## wolframite-type scandium tantalate
RPBE results
remark: doubtful: it includes the strain energy of another functional's geometry
enthalpy of formation: -3.10 eV/atom

## HfSTe (P3m1, no. 156)
LDA results
remark: doubtful: it includes the strain energy of another functional's geometry
enthalpy of formation: -1.24 eV/atom

## RbMo3Te3 (rubidium molybdenum telluride) (P63/m, no. 176)
PBEsol results
enthalpy of formation: -0.49 eV/atom

## Al2In2GaP3As2 (Pm, no. 6)
PBE results
remark: doubtful: it includes the strain energy of another functional's geometry
enthalpy of formation: -0.37 eV/atom

## Ga4Al3As6Sb (I-4m2)
PET-OMat-S (machine-learned potential) results
enthalpy of formation: -0.33 eV/atom

## NiP2SnSe6 (C2, no. 5)
PBEsol results
remark: doubtful: it includes the strain energy of another functional's geometry
enthalpy of formation: -0.13 eV/atom

## Fe2Sc3InS8 (R-3m)
PBEsol results
remark: doubtful: it includes the strain energy of another functional's geometry
enthalpy of formation: -1.16 eV/atom

## SiGe2N4 (Fd-3m)
MACE-MPA-0 (machine-learned potential) results
enthalpy of formation: -0.26 eV/atom